DFT results

compound	space group	system	functional	remark	result	experimental value
Zr2AuAg	P4/mmm	(110) surface, 4.3 Å film	DFT-PBEsol	-	work function Φ 3.77 eV	-
Sc4PtIn3	P4/mmm	neutral Sc vacancy (12-fold site), 32-atom cell, from the pure elements	PET-OMat-S (machine-learned potential)	-	defect formation energy 1.31 eV	-
ScRhPtIn(100)	#119	film 10.7 angstroms in thickness	DFT-PBEsol	-	work function Φ 4.04 eV	-
Rh5Cu(101)	#123	film 10.4 angstroms in thickness	rev-vdW-DF2	doubtful: it includes the strain energy of another functional's geometry	surface formation energy 2.60 J/m2	-
Hf2NbC3	#164	neutral Nb antisite on the Hf site (Nb_Hf), pure-element reservoirs, 24-atom supercell	DFT (r2SCAN)	-	defect formation energy 0.94 eV	-
D019 WIr3	P63/mmc	Ge substituting for W, 1 in 6	DFT-PBEsol	-	density of electronic states g(E) within roughly 0.4 eV on either side of the Fermi level 0.489 states/eV per atom	-
TiAl3	#139	Mg atom occupying a Ti lattice site (Mg_Ti) (site 1 of 2), 12.5% Mg substitution	hybrid DFT (HSE06)	-	density of electronic states g(E) within roughly 0.4 eV on either side of the Fermi level 0.292 states/eV per atom	-
Ir5Co3	#65	Al atom occupying a Co lattice site (Al_Co) (next to 4 Co and 8 Ir), substituted fraction x = 1/12	DFT (r2SCAN)	-	density of electronic states g(E) within roughly 0.4 eV on either side of the Fermi level 1.074 states/eV per atom; near-EF spin polarization -11.44 %; total spin magnetic moment of the cell 27.09 μ_B; maximum site-projected spin moment 2.041 μ_B	-
Cu2CdSiS4	#31	Cl atom occupying a S lattice site (Cl_S) (site 1 of 3), substituted fraction x = 1/16	hybrid DFT (HSE06)	doubtful: it includes the strain energy of another functional's geometry	ΔE_sub 1.94 eV	-
HfNbMn2	#225	-	DFT-PBEsol	-	minimum optical phonon frequency ω_min at the Γ point (imaginary modes negative) 201.0 cm^-1	-
Au2ZnSiSe4	#31	-	hybrid DFT (HSE06)	-	ΔEf -0.36 eV atom⁻¹	-
CuBiS2(11-20)	#166	film 4.2 angstroms in thickness	DFT (r2SCAN)	-	calculated band gap 2.21 eV	bulk CuBiS2 (Pnma): band gap 1.65 eV
Ta4NbMoC3	#156	neutral Ta vacancy (V_Ta) (site 1 of 4), supercell of 36 atoms	DFT-PBEsol	-	density of electronic states g(E) within roughly 0.4 eV on either side of the Fermi level 0.399 states/eV per atom	-
BaZnP(010)	#12	film 12.5 angstroms in thickness	r2SCAN+SOC	-	EA 2.50 eV	-
Sn7Si9	#8	neutral Si vacancy (V_Si) (site 4 of 9), supercell of 48 atoms	DFT (LDA)	doubtful: a label or description may not fit the structure that was computed	total spin magnetic moment of the cell 0.000 μ_B; maximum site-projected spin moment 0.000 μ_B	-
Be2SeTe	I-42d	-	rSCAN	-	mh* (harmonic average over directions) 0.420 m₀	-